DFT results

rev-vdW-DF2 predicts that BiI3-type VI3 (remark: open d shells are described poorly without a U) has a shortest I-V distance of 2.747 Å.